At the r²SCAN level, ordered Ga1.5Al0.5NSb [#1] shows a lattice parameter a of 3.280 angstrom, a lattice constant b of 7.385 angstrom and a cell parameter along the c axis of 12.89 angstrom.
At the PET-MAD-S 1.6 (machine-learned potential) level, Nb2VC2 [#127] shows a θ_D from the mean sound velocity of 608.4 K.
According to HSE12, the (100) surface of Mg3MnO4 [I4/mmm] (4.3 Å film) (remark: not the ground state; doubtful: this k-mesh is coarse for a metal) has an ionization potential of 4.21 eV.
According to GGA-PBEsol, a sheet of NbNi2Te2Se [P21/m] (1 layer) (remark: doubtful: it includes the strain energy of another functional's geometry) has a formation energy from the elements of -0.32 eV per atom.
At the r²SCAN+D3(BJ) level, AgNCO [#11] shows a hole conductivity effective mass (directional harmonic mean) of 1.605 m_e.
At the N12-SX level, the (100) surface plane of BeAg2SnSe4 [#82] (thickness t = 8.8 Å) shows an EA of 3.48 eV.
According to PET-MAD-S 1.6 (machine-learned potential), Ta12Sn3Au [#202] has a transverse elastic wave velocity in the polycrystal of 1.919 km/s and a θ_D from the mean sound velocity of 243.7 K.
According to mBEEF, a hafnium substitutional on scandium (HfSc) in SrScSb [#129] (on 1 of 8 sublattice sites) has a DOS near E_F (about ±0.4 eV) of 0.864 states/eV per atom.